[PBEsol] CdZnSeTe [R3m]: K_0 = 51 GPa
[PBEsol] hexagonal NbRu2 [P6_3/mmc]: electronic density of states near the Fermi level (within about 0.2 eV) = 1.036 states/eV per atom, Voigt–Reuss–Hill shear modulus = 74.35 GPa, Young's modulus (Voigt–Reuss–Hill average) = 204.1 GPa, C11 = 377.4 GPa, C12 = 244.2 GPa, C13 = 171.2 GPa
[HISS] V4NiGa [Cmmm]: electronic density of states near the Fermi level (within about 0.2 eV) = 0.689 states/eV per atom
[r2SCAN] monoclinic Co2MnTa2V [C2/m] (remark: doubtful): magnetic moment = 0.53 μB/atom
[PBEsol+DMFT] tetragonal SbTaTi [I4/mmm]: largest long-lived d-shell local moment in the paramagnetic state = 0.218 Bohr magnetons, instantaneous d-shell moment (maximum over sites) = 1.689 Bohr magnetons, mass enhancement m*/m = 1.220
[WC] orthorhombic Rh5Ta3 [Cmmm], (001) biaxial strain, ε = +0.8%: electronic density of states near the Fermi level (within about 0.2 eV) = 0.799 states/eV per atom
[PBEsol] orthorhombic O8Pb2SiSn [Cmmm] (remark: without LO-TO splitting): highest optical phonon frequency at Γ = 714 cm^-1
[HSE06] orthorhombic B2Hf2In [Cmmm], lattice parameters set to Ti2InB2 values: electronic density of states near the Fermi level (within about 0.2 eV) = 0.225 states/eV per atom